Calculated properties

DFT-PBE gives the (100) surface of LaGeSi (space group I-4m2) (4.3 Å film) a surface formation energy of 0.90 J/m^2.
DFT-PBEsol predicts that Li4BrCl3 (space group Pm-3m) has an εs of 14.3.
PET-OMat-S (machine-learned potential) gives SnSi3 (tin silicide) (space group P3m1) a V/N of 23.9 Å3/atom.
PBE+rVV10L predicts that a freestanding sheet of brucite MgH2O2 (space group P-3m1) (number of layers: 1) has a theoretical band gap of 3.22 eV.
BLYP gives the (110) surface of LiCd (space group Fd-3m) (9.2 Å film) (remark: doubtful: it includes the strain energy of another functional's geometry) a surface formation energy of 0.47 J/m^2.
DFT-HSE06 gives a neutral Sb-on-Te antisite (SbTe) (3-fold site) in a sheet of Sb2Te3 (calculated in a cell of 35 atoms) (remark: doubtful) a net magnetic moment of the simulation cell (spin only) of 1 μ_B.
DFT-PBEsol gives a (100)-oriented Ca4PSbO surface (space group I4mm) (9.1 Å slab) a theoretical minimum vertical band gap of 0.314 eV.
SevenNet-l3i5+D3(BJ) (machine-learned potential) predicts that GaInPAs (space group Pmn21) has a ΔHf of -0.27 eV atom⁻¹.
optB86b-vdW gives P substituting for Pb in Ge2PbC3 (space group P3m1) (1 in 4) a N(E) within ~0.4 eV of EF of 0.205 states/eV per atom.
DFT-PBE gives galena (PbS) (space group Fm-3m) a ΔHf of -0.56 eV atom⁻¹. Experiment gives PbS (Fm-3m) a formation enthalpy of -100.4 kJ/mol (298 K).
PET-OMat-S (machine-learned potential) gives Ta2ReMoS8 (tantalum rhenium molybdenum sulfide) (space group Cm) (remark: doubtful: it includes the strain energy of another functional's geometry) an excess enthalpy over a mechanical mixture of Pm TaMoS4 and Pm TaReS4 of -17.04 meV atom⁻¹.
PBE+D4 predicts that Zn on the B site in orthorhombic AlBN2 (space group Pmc2_1) (1 in 16) (remark: doubtful: it includes the strain energy of another functional's geometry) has a substitution energy E_sub of 3.51 eV.